Compound & Space group & Functional & Result \\
\hline
BaAg2ThI8 & P-1 & r²SCAN+rVV10 & NN Ag–I separation 2.77 Å; NN Th–I separation 3.05 Å; NN Ba–I separation 3.40 Å \\
tetragonal La$_2$MgNi$_3$Sn$_4$ & P-4m2 & DFT-r2SCAN & NN Ni–Sn separation 2.53 Å; NN Mg–Sn separation 2.74 Å; NN La–Sn separation 3.38 Å \\
orthorhombic IrSi$_2$Zr & Cmcm & DFT-r2SCAN & NN Ir–Si separation 2.34 Å; NN Zr–Si separation 2.83 Å \\
monoclinic Au$_4$HRb$_7$ & C2/m & DFT-r2SCAN & NN Rb–H separation 2.62 Å; distance between nearest gold atoms 2.82 Å; NN Rb–Au separation 3.47 Å \\